| Compound | Space group | Case | observed | Theory | Remark | Result |
|---|---|---|---|---|---|---|
| cubic VNiSi (110) surface | F4̄3m | 7.8 Å film | - | WC | doubtful: it includes the strain energy of another functional's geometry | γ_surf 2.3 J m-2 |
| orthorhombic Ga₃BP₃Sb | Pmm2 | - | - | optB88-vdW | - | density of states within about 0.4 eV of the Fermi energy 0.064 states/eV per atom |
| tetragonal BaFe₂P₂ (100) surface | I4/mmm | 7.6 Å film | - | revPBE | doubtful | calculated electronic band gap 0.0 eV |
| orthorhombic AgCuNiSn | Pmn2₁ | - | - | MACE-MPA-0 (machine-learned potential) | - | VRH shear modulus G 24.50 GPa; Young's modulus (Voigt–Reuss–Hill average) 68.20 GPa; ν_H 0.392; polycrystalline longitudinal elastic wave velocity v_l 3.831 km/s; transverse wave speed c_T in a polycrystalline solid 1.614 km/s; Debye temperature derived from elastic moduli 218.4 K |
| orthorhombic TiMoSi₄ (110) surface | F222 | 8.1 Å film | - | DFT-PBEsol | - | vacuum work function 4.3 eV |
| hexagonal ordered Ta₀.₅Nb₀.₅C | P6̄m2 | - | - | optB88-vdW | - | density of states within about 0.4 eV of the Fermi energy 0.722 states/eV per atom |
| monoclinic BaSnS₂ (010) surface | P2₁/c | 18.7 Å film | bulk BaSnS2 (monoclinic, P21/c): band gap 2.4 eV | HSE06@PBE | - | calculated smallest direct gap 2.626 eV |
| W2Mo2S5Se3 | Cm | - | - | HSE06@PBE | - | calculated electronic band gap 1.5 eV |
| cubic NaBaSrO₆Cl | F4̄3m | - | - | MACE-MPA-0 (machine-learned potential) | - | mean atomic volume 13 Å3/atom |
| orthorhombic FeCo₄ (001) surface | Immm | 6.3 Å film | - | MEAM (force field) | - | γ_surf 2.1 J m-2 |
| 2H-tungsten telluride | - | freestanding sheet, 2 layers | - | PBE+rVV10L | - | electron affinity 3.7 eV |
| ZnCd3Te3Se | R3m | - | - | DFT (LDA) | - | CBM effective mass 0.05 m_e |
| monoclinic tungsten sulfoselenide (WSeS) | C2/m | freestanding sheet, 1 layer | - | PBE+D3(BJ) | - | electron affinity 3.5 eV |
| tetragonal ordered Ge₀.₅Si₂.₅N₄ | I4̄ | neutral vacancy on the Si sublattice (VSi) (site 2 of 2), 28-atom cell, from the pure elements | - | PET-OMat-S (machine-learned potential) | - | formation energy 9.7 eV |
| 2H-aluminium phosphide (112̄0) surface | - | 7.7 Å film | - | PBE+D3 | doubtful: it includes the strain energy of another functional's geometry | γ_surf 1.0 J m-2 |
| w-boron nitride | P6₃mc | substitutional Ti impurity at the B site (TiB), 1 in 24 | undoped BN (phase not stated): band gap 6.4 eV (300 K, indirect) | HSEsol | - | calculated max. energy gap near E_F 2.348 eV; calculated HOMO-LUMO gap 2.322 eV; largest single-site spin moment (m_max) 0.839 Bohr magnetons |
| rutile-type manganese difluoride | - | substitutional Se impurity at the F site (SeF), 1 in 16 | - | LAK | - | calculated HOMO-LUMO gap 0.126 eV |
| trigonal In₂AlAs₂Sb | P3m1 | - | - | DFT-PBEsol | - | incompressibility 55 GPa |
| ordered Sn₀.₅Si₀.₅STe₀.₂₅Se₀.₇₅ | - | freestanding sheet | - | PET-MAD-S 1.6 (machine-learned potential) | - | formation energy -0.3 eV atom⁻¹ |
| MoN | P63/mmc | (10-10) surface, 12.4 Å film | - | DFT (r2SCAN) | doubtful: it includes the strain energy of another functional's geometry | γ_surf 2.2 J m-2 |
| rhombohedral Au₂In₃Sn | R3m | substitutional As impurity at the Sn site (AsSn), 1 in 4 | - | DFT (r2SCAN) | - | unit-cell parameter a 4.651 Å; c-axis length 22.88 Å; average nearest-neighbor distance at the 4-coordinate dopant site 2.834 Å; atomic volume change ΔΩ/Ω_0 -1.249 % |
| SnGeBi4Te8 | C2/m | sheet, 1 layer | - | vdW-DF-C09 | - | calculated electronic band gap 0.7 eV |
| monoclinic NiCu₆ (100) surface | C2/m | 8.4 Å film | - | DFT-PBE | doubtful: the k-mesh, or the interpolation on it, may be too coarse | density of states within about 0.2 eV of the Fermi energy 0.450 states/eV per atom |
| PdSn4 | Ccce | - | - | BLYP | - | density of states within about 0.4 eV of the Fermi energy 0.480 states/eV per atom |